DFT results

With transition-state theory on HSE06-D3(BJ)//r²SCAN+rVV10, we obtain for tricarbonyl(trimethylenemethane)ruthenium adsorbed on a full inhibitor layer of butanoic acid (bound by nPrCOOH + OH* → C4H7O2* + H2O; 0.7 per nm²) on methylated amorphous SiO2 (a model of SiOCH), with 2.8 Si-CH3 and 1.4 OH per nm² (1.45 nm² cell) (remark: not checked against measurements; one patch of a glass that a learned potential made; the slab may have a lower form; with estimated vibrations) a log10 of the rate constant of molecular desorption in s⁻¹ (150 °C) of 11.3 and a log10 of the rate constant of molecular desorption in s⁻¹ (250 °C) of 12.6.
With transition-state theory on HSE06-D3(BJ)//r²SCAN+rVV10, we obtain for MoO2Cl2 adsorbed on a full inhibitor layer of benzotriazole (bound by benzotriazole + OH* → C6H4N3* + H2O; 3.6 per nm²) on amorphous Al2O3 with 7.2 OH/nm² (1.11 nm² surface unit cell) (remark: not checked against measurements; one patch of a glass that a learned potential made; the slab has a lower form; with estimated vibrations) a log10 of the rate constant of molecular desorption in s⁻¹ (250 °C) of 12.0 and a log10 of the rate constant of molecular desorption in s⁻¹ (400 °C) of 13.0.
Calculations on (diisopropylamino)silane adsorbed on a full inhibitor layer of (dimethylamino)trimethylsilane (bound by SiMe3(NMe2) → SiC5H14N* + ½ H2; 1.9 per nm²) on pristine Ru(0001) (1.57 nm² surface unit cell) with transition-state theory on optB88-vdW//r²SCAN+rVV10 (remark: not checked against measurements; with estimated vibrations) yield a log10 of the rate constant of molecular desorption in s⁻¹ (150 °C) of 10.8, a log10 of the rate constant of molecular desorption in s⁻¹ (250 °C) of 12.1 and a log10 of the rate constant of molecular desorption in s⁻¹ (350 °C) of 13.0.
Calculations on MoO2Cl2 adsorbed on a full inhibitor layer of trichloro(propyl)silane (bound by Si(nPr)Cl3 + H* → SiC3H7Cl2* + HCl; 2.6 per nm²) on non-crystalline Si3N4 with 4.3 surface NH2 and 4.3 surface NH per square nanometer (1.16 nm² surface unit cell) with transition-state theory on r²SCAN+rVV10 (remark: not checked against measurements; one patch of a glass that a learned potential made; the slab has a lower form; with estimated vibrations) yield a log10 of the rate constant of molecular desorption in s⁻¹ (250 °C) of 12.4.
Calculations on tetrakis(tert-butoxo)hafnium adsorbed on a full inhibitor layer of 3-hexyne (bound by hexyne → C6H9* + ½ H2; 3.4 per nm²) on pristine W(110) (1.48 nm² surface unit cell) with transition-state theory on r²SCAN+rVV10 (remark: not checked against measurements; with estimated vibrations) yield a log10 of the rate constant of molecular desorption in s⁻¹ (150 °C) of 11.9.
Calculations on tetrakis(ethylmethylamido)hafnium adsorbed on a full inhibitor layer of acetic acid (bound by AcOH → C2H3O2* + ½ H2; 6.7 per nm²), less one molecule per cell, on bare Cu(111) (1.48 nm² cell) with transition-state theory on optB88-vdW//r²SCAN+rVV10 (remark: not checked against measurements; with estimated vibrations) yield a log10 of the rate constant of molecular desorption in s⁻¹ (150 °C) of 10.1 and a log10 of the rate constant of molecular desorption in s⁻¹ (250 °C) of 12.1.
Calculations on bis(tert-butylimido)bis(dimethylamido)molybdenum adsorbed on a full inhibitor layer of pyridine (bound by pyridine → C5H4N* + ½ H2; 4.6 per nm²) on bare Mo(110) (1.54 nm² cell) with transition-state theory on r²SCAN+rVV10 (remark: not checked against measurements; with estimated vibrations) yield a log10 of the rate constant of molecular desorption in s⁻¹ (150 °C) of 11.7.
With transition-state theory on optB88-vdW//r²SCAN+rVV10, we obtain for tricarbonyl(trimethylenemethane)ruthenium adsorbed on a full inhibitor layer of benzotriazole (bound by benzotriazole → C6H4N3* + ½ H2; 5.0 per nm²), less one molecule per cell, on pristine TiN(100) (1.78 nm² surface unit cell) (remark: not checked against measurements; with estimated vibrations) a log10 of the rate constant of molecular desorption in s⁻¹ (150 °C) of 12.2.